{"compound": "Ga4P3Sb", "space_group": "Amm2", "system": "using the In4P3Sb cell parameters", "method": "PBE", "average nearest-neighbor distance [angstrom]": 2.590, "⟨d_NN⟩ (Ga site, 4-fold coordination) [angstrom]": 2.657}
{"compound": "SbSeBr", "space_group": "Pnma", "system": "using the SbSBr cell parameters", "method": "PET-OMat-S+D3(BJ) (machine-learned potential)", "remark": "without LO-TO splitting", "ω_max(Γ) [cm-1]": 216}
{"compound": "LiAuRe2O8", "space_group": "I-4", "method": "SevenNet-l3i5 (machine-learned potential)", "formation energy per atom [eV per atom]": -1.37}
{"compound": "In2PBr", "space_group": "Pmn2_1", "system": "+3% strain applied along the [100] axis", "method": "HSE06@PBE", "remark": "doubtful: the k-points may have missed a band edge, or a crossing of bands", "computed energy gap [eV]": 0.81}